Simulation summary

| crystal | system | theory | remark | result |
|---|---|---|---|---|
| amorphous InGaZnO_x (In/Ga/Zn molar ratio 3/1/2) | In atom (bonded to 5 O at 2.12 to 2.18 Å), sample 7, generated by quenching, no defect introduced | r2SCAN with semicore states | such values missed their lab check, which had only other elements; a learned potential made the glass | indium-115 quadrupolar coupling C_Q 196 MHz |
| amorphous InGaZnO$_{4}$ with a low mass density of 4.75 g cm⁻³ | In atom (bonded to 5 O at 2.05 to 2.20 Å), sample 7, generated by quenching, no defect introduced | LAK on r2SCAN geometries | such values missed their lab check, which had only other elements; a learned potential made the glass | indium-115 quadrupolar coupling C_Q 357 MHz |
| amorphous InGaZnO_x (In/Ga/Zn molar ratio 4/1/1) | In atom (bonded to 6 O; 3.45 Å from the defect) at interstitial H (charge +1; as a hydroxyl; nearest metals In at 2.4 Å, In at 2.8 Å, In at 2.8 Å, In at 2.9 Å and Ga at 3.0 Å) | LAK on r2SCAN geometries | such values missed their lab check, which had only other elements; a learned potential made the glass | indium-115 quadrupolar coupling C_Q -141 MHz |
| amorphous In-Zn oxide (In:Zn = 5:1) | In atom (bonded to 6 O; 2.89 Å from the defect) at interstitial H (charge +1; as a hydroxyl; nearest metals In at 2.6 Å, In at 2.7 Å, In at 2.9 Å, In at 3.0 Å and In at 3.2 Å) | LAK on r2SCAN geometries | such values missed their lab check, which had only other elements; a learned potential made the glass; the sign means little, as η is near 1 | indium-115 quadrupolar coupling C_Q 181 MHz |
| amorphous In-Ga-Zn oxide (In:Ga:Zn = 10:1:1) | In atom (bonded to 5 O; 3.61 Å from the defect) at interstitial H (charge +1; as a hydroxyl; nearest metals In at 2.6 Å, In at 2.7 Å, In at 2.7 Å, Ga at 2.9 Å and In at 3.0 Å) | r²SCAN | such values missed their lab check, which had only other elements; a learned potential made the glass | indium-115 quadrupolar coupling C_Q 232 MHz; EFG asymmetry parameter η 0.31 |
| amorphous InGaZnO_x (In/Ga/Zn molar ratio 2/1/2) | In atom (bonded to 5 O; 2.50 Å from the defect) at an O vacancy holding one H (charge +1; as H on metal; the missing O was bonded to 3 In and 1 Ga; nearest metals Ga at 1.8 Å, In at 2.4 Å, In at 2.5 Å, In at 2.5 Å and Ga at 3.6 Å) | r²SCAN | such values missed their lab check, which had only other elements; a learned potential made the glass | indium-115 quadrupolar coupling C_Q -261 MHz; EFG asymmetry parameter η 0.64 |
| amorphous InGaZnO_x (In/Ga/Zn molar ratio 5/1/6) | In atom (with a share of the trapped electrons; neighbours O at 2.10, 2.11, 2.23 and 2.25 Å; nearest metal In at 2.88 Å; 2.35 Å from the defect) at an O vacancy holding one H (charge -1; as H on metal; the missing O was bonded to 3 In; nearest metals In at 1.9 Å, In at 2.2 Å, In at 2.4 Å, In at 2.5 Å and Ga at 3.6 Å) | HSE06 on r2SCAN geometries | such values missed their lab check, which had only other elements; a learned potential made the glass; it may ionize in a larger cell; metals trap two of the electrons, and in HSE06 such forms are almost never as stable as charge +1; includes a lasting rearrangement of the glass | indium-115 quadrupolar coupling C_Q 281 MHz; EFG asymmetry parameter η 0.43 |
| amorphous InGaZnO_x (In/Ga/Zn molar ratio 2/1/1) | In atom (bonded to 6 O at 2.14 to 2.34 Å), sample 6, generated by quenching, no defect introduced | HSE06 on r2SCAN geometries | such values missed their lab check, which had only other elements; a learned potential made the glass | indium-115 quadrupolar coupling C_Q 182 MHz |
| amorphous InGaZnO_x (In/Ga/Zn molar ratio 2/1/3) | In atom (bonded to 5 O at 2.07 to 2.20 Å) (the lower in coupling of 2 such), sample 2, generated by quenching, no defect introduced | r²SCAN | such values missed their lab check, which had only other elements; a learned potential made the glass | indium-115 quadrupolar coupling C_Q -83 MHz; EFG asymmetry parameter η 0.43 |
| In-Ga-O in the amorphous phase (In:Ga at. ratio 1:1) | In atom (neighbours O at 2.10, 2.16, 2.20, 2.22 and 2.57 Å; H at 1.91 Å; nearest metal In at 3.22 Å; 1.91 Å from the defect) at an O vacancy holding one H (charge +1; as H on metal; the missing O was bonded to 4 In; nearest metals In at 2.2 Å, In at 2.3 Å, In at 2.4 Å, In at 2.5 Å and In at 3.7 Å) | r²SCAN | such values missed their lab check, which had only other elements; a learned potential made the glass | indium-115 quadrupolar coupling C_Q 285 MHz; EFG asymmetry parameter η 0.29 |
| amorphous In-Ga-Zn oxide (In:Ga:Zn = 3:1:1) | In atom (bonded to 6 O; 3.82 Å from the defect) at interstitial H (charge +1; as a hydroxyl; nearest metals Ga at 2.4 Å, Zn at 2.7 Å, Zn at 2.8 Å, Zn at 2.9 Å and Ga at 3.0 Å) | LAK on r2SCAN geometries | such values missed their lab check, which had only other elements; a learned potential made the glass | indium-115 quadrupolar coupling C_Q 197 MHz |
| amorphous InGaZnO_x (In/Ga/Zn molar ratio 1/4/1) | In atom (with a share of the trapped electrons; neighbours O at 2.11, 2.22, 2.22, 2.37 and 2.39 Å; nearest metal Ga at 2.77 Å; 1.86 Å from the defect) at an O vacancy holding one H (charge -1; as H on metal; the missing O was bonded to 1 In and 2 Ga; nearest metals Ga at 1.4 Å, In at 1.9 Å, Ga at 2.1 Å, In at 3.4 Å and Ga at 3.5 Å) | LAK on r2SCAN geometries | such values missed their lab check, which had only other elements; a learned potential made the glass; metals trap two of the electrons, and in HSE06 such forms are almost never as stable as charge +1 | indium-115 quadrupolar coupling C_Q -275 MHz; EFG asymmetry parameter η 0.70 |